First-principles data

At the DFT-r2SCAN level, ZnTiB in P-3m1 shows a resistivity from phonons at 300 K (in the basal plane) of 28.58 μΩ cm, a resistivity from phonons at 300 K (along c) of 98.44 μΩ cm, an electron-phonon coupling constant λ of 0.607 and an electrons' mean free path at 300 K of 6.269 nm.
According to DFT-PBEsol, Ti3C2Ge in P63/mmc (+1.6% biaxial strain in the (0001) plane, other dimensions held) has a resistivity from phonons at 300 K (in the basal plane) of 15.16 μΩ cm, a resistivity from phonons at 300 K (along c) of 21.06 μΩ cm, an electron-phonon coupling constant λ of 0.248 and an electrons' mean free path at 300 K of 10.18 nm. When unstrained Ti3C2Ge (312 MAX phase, P63/mmc) is measured, the resistivity is 28 μΩ cm (300 K).